Simulation summary

rhombohedral Pt1 Se2 (space group R$\bar{3}$m), n-type conduction; HSE06+SOC; thermoelectric power at 600 K and a carrier density of 1e+18 cm⁻³: -656 μV K⁻¹; thermoelectric power at 600 K and a carrier density of 1e+19 cm⁻³: -468 μV K⁻¹; thermoelectric power at 600 K and a carrier density of 1e+20 cm⁻³: -275 μV K⁻¹; thermoelectric power at 600 K and a carrier density of 1e+21 cm⁻³: -108 μV K⁻¹
monoclinic Ca2 O2 Sb2 Se3 (space group C2/m); HSE06+SOC; intrinsic carrier density at room temperature: 5.2e+13 cm⁻³; intrinsic carrier density at 600 K: 6.8e+16 cm⁻³; intrinsic carrier density at 900 K: 1.1e+18 cm⁻³
triclinic Al2 Ca4 Mg1 O14 Si3 (space group P1), p-type conduction; r²SCAN+SOC (remark: The holes are so heavy that they may hop rather than move in bands, which the calculation assumes); thermoelectric power at 900 K and a carrier density of 1e+18 cm⁻³: 766 μV K⁻¹; thermoelectric power at 900 K and a carrier density of 1e+19 cm⁻³: 567 μV K⁻¹; thermoelectric power at 900 K and a carrier density of 1e+20 cm⁻³: 368 μV K⁻¹; thermoelectric power at 900 K and a carrier density of 1e+21 cm⁻³: 165 μV K⁻¹
tetragonal Ge1 Te2 (space group I$\bar{4}$2d), n-type conduction; HSE06+SOC; thermoelectric power at 600 K and a carrier density of 1e+18 cm⁻³: -518 μV K⁻¹; thermoelectric power at 600 K and a carrier density of 1e+19 cm⁻³: -331 μV K⁻¹; thermoelectric power at 600 K and a carrier density of 1e+20 cm⁻³: -150 μV K⁻¹; thermoelectric power at 600 K and a carrier density of 1e+21 cm⁻³: -50 μV K⁻¹
half-Heusler YNiSb; HSE06+SOC; Seebeck coefficient α at room temperature without doping: 156 μV K⁻¹; Seebeck coefficient α at 600 K without doping: 46 μV K⁻¹; Seebeck coefficient α at 900 K without doping: 14 μV K⁻¹
AlTaS4 (space group P2/m), holes; r²SCAN+SOC (remark: The undoped crystal's own electrons and holes change the coefficient by 10 μV/K or more up to 10¹⁸ per cm³ at 300 K, up to 10²⁰ at 600 K and up to 10²⁰ at 900 K, and the second set's often at heavier doping and lower temperature too. Those values, of which some even have their sign reversed, hang on the gap, and on giving electrons and holes the same relaxation time. r2SCAN usually makes a gap too narrow. HSE06 gives these bands a gap of 0.55 eV); (S²σ/τ)_max at room temperature subject to abs(S) ≥ 100 μV/K: 12 ×10¹⁰ W/(m K² s)
monoclinic Ge1 Mn1 S4 (space group C2/m); r²SCAN+rVV10 and PBEsol+U; ε(0): 20.9
tetragonal Ba3 Hf2 Se7 (space group I4/mmm); r²SCAN and r²SCAN+rVV10; high-frequency dielectric constant ε$_{∞}$: 7.90; ε$_{ionic}$: 39.1; refractive index: 2.81; birefringence magnitude: 0.158; sub-bandgap reflectance: 0.226; electronic contribution to the polarizability: 59.1 Å³ per formula unit
CdGe2O5 (space group P-1), at 600 K; r²SCAN; phononic part of the thermal conductivity for heat flow along the crystallographic a axis: 2.3 W/mK; κ$_{L}$ along b: 2.1 W/mK; κ$_{lat}$ (c axis): 2.2 W/mK
tetragonal As2 Ca2 Mg2 O1 (space group I4/mmm), n-type conduction; HSE06+SOC; thermoelectric power at 600 K and a carrier density of 1e+18 cm⁻³: -443 μV K⁻¹; thermoelectric power at 600 K and a carrier density of 1e+19 cm⁻³: -250 μV K⁻¹; thermoelectric power at 600 K and a carrier density of 1e+20 cm⁻³: -93 μV K⁻¹
GaAlTeS (space group P3m1); r²SCAN and r²SCAN+rVV10; highest linear electro-optical (Pockels) coefficient: 2.56 pm/V; largest EO figure of merit n³r: 47.8 pm/V; largest electro-optic n³r normalised to the permittivity along the field: 4.92 pm/V
L12 LuAl$_{3}$, n-type conduction; HSE06+SOC; thermoelectric power at 600 K and a carrier density of 1e+18 cm⁻³: 1 μV K⁻¹; thermoelectric power at 600 K and a carrier density of 1e+19 cm⁻³: 1 μV K⁻¹; thermoelectric power at 600 K and a carrier density of 1e+20 cm⁻³: 1 μV K⁻¹; thermoelectric power at 600 K and a carrier density of 1e+21 cm⁻³: 1 μV K⁻¹
D019 WIr$_{3}$; r²SCAN; a-axis plasma energy: 4.8 eV; plasma energy along the c axis: 5.5 eV
orthorhombic Ca1 Mg3 O4 (space group Cmmm); r²SCAN; frequency of the highest polar LO mode: 682 cm-1
monoclinic F5 In1 Mg1 (space group C2/c), 300 K; r²SCAN; 50% quantile of the κ$_{L}$-weighted phonon frequency distribution: 64 cm-1; 90% quantile of the κ$_{L}$-weighted phonon frequency distribution: 250 cm-1
post-perovskite MgGeO$_{3}$ (space group Cmcm), n-type conduction; r²SCAN+SOC; thermoelectric power at 600 K and a carrier density of 1e+18 cm⁻³: -436 μV K⁻¹; thermoelectric power at 600 K and a carrier density of 1e+19 cm⁻³: -244 μV K⁻¹; thermoelectric power at 600 K and a carrier density of 1e+20 cm⁻³: -87 μV K⁻¹